Calculated properties

formula	space group	system	functional	result
Mg3Ti5C2O4	R-3m	-	DFT-r2SCAN	maximum local magnetic moment 0.71 μB; volume magnetization μ_0M 0.00 T; magnitude of the spin polarisation of the Fermi-level density of states 0.0 %; energy of the lowest non-ferromagnetic order relative to the ferromagnetic state -14.2 meV per magnetic atom
CsBr2Cl	Pmn21	-	DD-r2SCANH with spin-orbit coupling	energy by which the lowest direct gap exceeds the band gap with the DD-r2SCANH functional 0.06 eV
Lu₂ReAl	Fm3̄m, no. 225	-	DFT-r2SCAN	ρ_calc 11.70 g/cm3; formation energy with respect to competing phases 212 meV/atom; E_coh 5.10 eV per atom; D(E_F) 0.49 per eV per atom
Ta₃C₂S₂	R3̄m, no. 166	-	DFT-r2SCAN	ρ_calc 9.96 g/cm3; E_coh 7.35 eV per atom; D(E_F) 0.39 per eV per atom
Pa₄Ge₃	I4̄3d, no. 220	-	DFT-r2SCAN	magnetic moment 0.54 μ_B/atom
Ba₃Pd₂Bi₂S	Cmcm, no. 63	-	DFT-r2SCAN	degree of current spin polarization (negative when minority-spin dominated) 0.0 %; minimum plasma frequency over all directions 1.18 eV; intraband plasma frequency maximised over crystal directions 2.81 eV; resistivity–mean free path product 47.0 10⁻¹⁶ Ω m²; best-axis ρλ product 29.2 10⁻¹⁶ Ω m²; ρλ along the worst axis 105.5 10⁻¹⁶ Ω m²
B2 KH	-	carriers: holes	PBEsol, with HSE06's band energies	full-matrix-element hole mobility along the axis where it is largest 220 cm²/Vs; product of the hole mobility and the 3/2 power of the relative DOS effective mass 77 cm²/Vs; hole transport relaxation time τ_h 65 fs; acoustic-phonon share of the hole resistivity (ρ_ac/ρ) 10 %; density of states effective mass m*_d of holes from HSE06 bands 0.50 m0
KGaAl	P4/nmm	-	DFT-PBEsol	ρ(300 K) for 8 nm × 8 nm wire 47.8 μΩ·cm